DFT results

Task: estimate the r2SCAN ΔSCF on r2SCAN+rVV10 geometries result for a surface Si atom (bonded to 4 O; 2.8 Å below the surface's top heavy atom; one of 4 alike) of CH3-capped (101) facet of SiO2 in the α-cristobalite phase with 4.9 Si–CH3 bonds per nm² (remark: its lab check passed, but had no case like this).
Answer: Si 2p3/2 binding energy (referenced to the vacuum level, calibrated to one measured line) 107.51 eV

Task: estimate the r2SCAN ΔSCF on r2SCAN+rVV10 geometries result for a surface Si atom (bonded to 3 Si, and to C of the adsorbate; 1.5 Å below the adsorbate-free surface's top heavy atom) beside reacted AlMe3 (split into C2H7AlO (with OH from the slab, on O) and CH3 (on Si)) on Si(100)-(2×1):H,OH with one of each on every dimer and all OH along the same edge of the row (0.85 nm⁻² coverage) (remark: its lab check passed, but had no case like this; other products may be lower).
Answer: Si 2p3/2 XPS binding energy referred to the vacuum level of the surface before adsorption and calibrated to a single measured peak 103.87 eV, Si 2p3/2 chemical shift referenced to the substrate's own Si 2p3/2 line 0.30 eV, Si 2p3/2 XPS shift due to initial-state effects, measured from the substrate's own peak 0.05 eV and Si 2p3/2 XPS shift due to final-state effects, measured from the substrate's own peak 0.25 eV

Q: What does PBEsol ΔSCF on r2SCAN+rVV10 geometries give for a surface Si atom (bonded to 4 N; 1.4 Å below the surface's top heavy atom; one of 9 alike) of β-Si3N4(0001) slab terminated by 6.0 NH2 and 6.0 NH per square nanometer of surface (remark: its lab check passed, but had no case like this)?
A: The Si 2p3/2 binding energy (referenced to the vacuum level, calibrated to one measured line) is 104.71 eV and the Si 2p3/2 chemical shift referenced to the substrate's own Si 2p3/2 line is 0.16 eV.

Task: estimate the r2SCAN ΔSCF on r2SCAN+rVV10 geometries result for a Si atom (in C6H14NSi; bonded to N, and to O and 2 Ru of the surface) of reacted SiH3(NiPr2) (split into C6H14NSi (on O and Ru) and 3 × H (on Ru)) on Ru(0001), with a quarter layer of O in hcp hollows (2×2) (coverage 0.99 per nm²) (remark: its lab check passed, but had no case like this; other products may be lower).
Answer: Si 2p3/2 XPS peak position on a Fermi-referenced binding-energy scale calibrated with one measured line 99.98 eV

Task: estimate the r2SCAN ΔSCF on r2SCAN+rVV10 geometries result for a Si atom (in SiH3; bonded to 3 H, and to Si and Ti of the surface) of reacted Si2H6 (split into 2 × SiH3 (on Si and Ti)) on bare C54-TiSi2(001) (coverage 0.64 per nm²) (remark: its lab check passed, but had no case like this; the thin slab distorts; the surface is metastable, as it has a lower form; other products may be lower).
Answer: Si 2p3/2 XPS peak position on a Fermi-referenced binding-energy scale calibrated with one measured line 100.06 eV, Si 2p3/2 chemical shift referenced to the substrate's own Si 2p3/2 line 1.08 eV, Si 2p3/2 XPS shift due to initial-state effects, measured from the substrate's own peak 0.48 eV and Si 2p3/2 XPS shift due to final-state effects, measured from the substrate's own peak 0.60 eV

Task: estimate the PBEsol ΔSCF on r2SCAN+rVV10 geometries result for a Si atom (bonded to 2 H and 2 Cl) of intact adsorbed SiH2Cl2 on pristine RuAl (110) facet (1.00 nm⁻² coverage) (remark: its lab check passed, but had no case like this; at best metastable, as a reacted form is lower).
Answer: Si 2p3/2 XPS peak position on a Fermi-referenced binding-energy scale calibrated with one measured line 102.23 eV

Q: What does RPBE ΔSCF on r2SCAN+rVV10 geometries give for a Si atom (in C3H9Si; bonded to 3 C, and to N of the surface) of reacted SiHMe3 (split into C3H9Si (on N) and H (on Ta)) on bare cubic TaN(100), distorted (coverage 0.65 per nm²) (remark: its lab check passed, but had no case like this; the thin slab distorts; the surface is metastable, as it has a lower form; the slab is probably too thin, so it may be 0.4 eV off; other products may be lower)?
A: The Si 2p3/2 XPS peak position on a Fermi-referenced binding-energy scale calibrated with one measured line is 101.31 eV.

Task: estimate the RPBE ΔSCF on r2SCAN+rVV10 geometries result for a Si atom (in Cl2Si; bonded to 2 Cl, and to 3 Rh of the surface; one of 2 alike) of reacted Si2Cl6 (split into 2 × Cl2Si (on Rh) and 2 × Cl (on Rh)) on pristine Rh(111) (1.01 nm⁻² coverage) (remark: its lab check passed, but had no case like this; other products may be lower).
Answer: Si 2p3/2 XPS peak position on a Fermi-referenced binding-energy scale calibrated with one measured line 100.52 eV

Task: estimate the PBEsol ΔSCF on r2SCAN+rVV10 geometries result for a Si atom (in C4H13NSi2; bonded to N and 2 C, and to Ir of the surface; one of 2 alike) of reacted SiMe3(NHSiMe3) (split into C4H13NSi2 (on Ir) and 2 × CH3 (on Ir)) on bare Ir(111) (coverage 0.98 per nm²) (remark: its lab check passed, but had no case like this; other products may be lower).
Answer: Si 2p3/2 XPS peak position on a Fermi-referenced binding-energy scale calibrated with one measured line 100.31 eV

Task: estimate the HSE06 ΔSCF on r2SCAN+rVV10 geometries result for the (000-1) face of SiC (4H polytype) in which every outermost carbon atom carries one hydrogen atom.
Answer: vacuum-referenced Si 2p3/2 XPS binding energy of the interior component at a depth of roughly 4 Å (calibrated to a single measured peak) 103.45 eV and vacuum-referenced C 1s XPS binding energy of the interior component at a depth of roughly 4 Å (calibrated to a single measured peak) 285.97 eV

Task: estimate the PBEsol ΔSCF on r2SCAN+rVV10 geometries result for a surface Si atom (bonded to 4 Ni and Si, and to F of the adsorbate; 0.1 Å above the adsorbate-free surface's top heavy atom; one of 2 alike) beside reacted WF6 (split into F5W (on Si) and F (on Si)) on pristine (010) facet of Pnma NiSi (smallest lattice constant b) (0.89 nm⁻² coverage) (remark: its lab check passed, but had no case like this; the thin slab distorts; the surface is metastable, as it has a lower form; other products may be lower).
Answer: Si 2p3/2 XPS peak position on a Fermi-referenced binding-energy scale calibrated with one measured line 100.16 eV and Si 2p3/2 chemical shift referenced to the substrate's own Si 2p3/2 line 0.40 eV

Task: estimate the PBEsol ΔSCF on r2SCAN+rVV10 geometries result for a Si atom (bonded to 2 N and 2 C) of intact adsorbed SiMe2(NMe2)2 on fluorinated m-HfO2(-111) slab with 18.3 F atoms per nm² of surface (0.76 nm⁻² coverage) (remark: its lab check passed, but had no case like this; the surface is metastable, as it has a lower form; a bond of the surface opens).
Answer: Si 2p3/2 XPS binding energy referred to the vacuum level of the surface before adsorption and calibrated to a single measured peak 108.80 eV

Q: What does RPBE ΔSCF on r2SCAN+rVV10 geometries give for a surface Si atom (bonded to 3 Co and Si, and to Si of the adsorbate; level with the adsorbate-free surface's top heavy atom) beside intact adsorbed SiCl2 on bare CoSi2(111), ending in a Si-Co-Si trilayer (coverage 0.91 per nm²) (remark: its lab check passed, but had no case like this)?
A: The Si 2p3/2 XPS peak position on a Fermi-referenced binding-energy scale calibrated with one measured line is 98.90 eV and the Si 2p3/2 chemical shift referenced to the substrate's own Si 2p3/2 line is -0.59 eV.

Q: What does PBEsol ΔSCF on r2SCAN+rVV10 geometries give for a Si atom (in CH3Cl2Si; bonded to C and 2 Cl, and to Cu of the surface) of reacted SiMeCl3 (split into CH3Cl2Si (on Cu) and Cl (on Cu)) on pristine Cu(111) (1.14 nm⁻² coverage) (remark: its lab check passed, but had no case like this; other products may be lower)?
A: The Si 2p3/2 XPS peak position on a Fermi-referenced binding-energy scale calibrated with one measured line is 100.88 eV.

Q: What does HSE06 ΔSCF on r2SCAN+rVV10 geometries give for a Si atom (bonded to 2 H) of gaseous silylene (SiH2) (isolated molecule)?
A: The Si 2p3/2 binding energy (referenced to the vacuum level, calibrated to one measured line) is 108.31 eV and the Si 2p3/2 BE shift from Si with 4 bonded H neighbors in SiH4 vapor is 1.21 eV.

Q: What does PBEsol ΔSCF on r2SCAN+rVV10 geometries give for a Si atom (bonded to 4 H) of intact adsorbed SiH4 on Mo(110), with half a layer of O in threefold hollows (2×1) (coverage 0.89 per nm²) (remark: its lab check passed, but had no case like this; at best metastable, as a reacted form is lower)?
A: The Si 2p3/2 XPS peak position on a Fermi-referenced binding-energy scale calibrated with one measured line is 100.33 eV.